crystal	space group	case	theory	remark	result	lab value
calcite-type scandium borate	-	-	PBEsol	-	unit-cell edge length a 4.755 Å; lattice parameter c 15.22 Å; volumetric mass density 3.469 g/cm³; average distance from each atom to its closest neighbor 1.529 Å	a = 4.748, c = 15.262 Å (calcite), density 3.45 g/cm³ (calcite type)
Y2Sc3Ga2N7	Imm2, orthorhombic	-	PBE	-	hole conductivity effective mass (directional harmonic mean) 0.427 m_e	-
CdBeSeTe	P3m1, trigonal	-	PBE	-	atomic volume 26 A^3/atom	-
In3Ga2AlN6	Cm, monoclinic	-	PBE+D3	-	hole conductivity effective mass (directional harmonic mean) 0.286 m_e	-
TiNb2Mo5	Cm, monoclinic	-	r²SCAN	-	atomic volume 16 A^3/atom	-
CrV3O6	R3, rhombohedral	-	PBE	-	electronic DOS in a window of about ±0.2 eV centered on the Fermi energy 1.036 states/eV per atom; DOS spin polarization near EF 6.23 %; maximum spin magnetic moment on a single atom 2.366 μ_B	-
RhCoCu4Al6	P2/m, monoclinic	-	LDA	-	electronic DOS in a window of about ±0.4 eV centered on the Fermi energy 0.344 states/eV per atom	-
InAu2Sb3	Imm2	-	PBE	-	volumetric mass density 8.365 g/cm³; average distance from each atom to its closest neighbor 2.743 Å; unit-cell edge length a 4.390 Å; lattice parameter b 9.925 Å; lattice parameter c 7.964 Å; Au-site bond length averaged over the 4 nearest neighbours 2.752 Å	-
PbSiGe2	P3m1	-1.5% uniaxial strain along [0001]	r²SCAN	-	electronic DOS in a window of about ±0.2 eV centered on the Fermi energy 0.090 states/eV per atom; strain energy 2.164 meV atom⁻¹; uniaxial tensile stress (negative in compression) -1.776 GPa	-
Pt3SeS5	-	nanosheet, strained +1.5% along both in-plane axes	rSCAN	-	strain energy 5.755 meV atom⁻¹; mean normal membrane stress (tension positive) 1.706 N/m	-
GaB5N6	P-62m, hexagonal	ε_biax = -1.6% in the (11-20) plane	SevenNet-0+D3(BJ) (machine-learned potential)	doubtful: it relaxed to a cell whose proportions differ from the given one's by over 8%	strain energy 4.245 meV atom⁻¹; avg. in-plane stress (+ = tension) -4.182 GPa	-
Al (aluminum)	Fm-3m, cubic	fcc (A1) input geometry	optB88-vdW	-	electronic DOS in a window of about ±0.2 eV centered on the Fermi energy 0.408 states/eV per atom; Fermi velocity averaged over the Fermi surface 14.59 10⁵ m/s; arithmetic mean of the Voigt and Reuss shear moduli 18.49 GPa; Hill-averaged Young's modulus 50.89 GPa; energy relative to hcp -31.28 meV atom⁻¹	shear modulus 26.2 GPa (fcc, 99.996 mass% purity), Young's modulus 70 GPa (fcc)